DFT results

* La2PdCuSb4 (P-4m2), -1.5% biaxial strain in the (001) plane: PBEsol density of states within about 0.2 eV of the Fermi level 0.455 states/eV per atom, energy relative to the unstrained cell 3.300 meV/atom, mean in-plane stress, positive in tension -1.501 GPa
* Sn3Ge4Si3 (Cm): r2SCAN volume 25 Å³ per atom
* cubic Na3SbSe4: HSE06+D3(BJ) calculated band gap 1.8 eV
* Y2Bi2Se3Te3 (Cm): PBE0@PBE calculated band gap 2.1 eV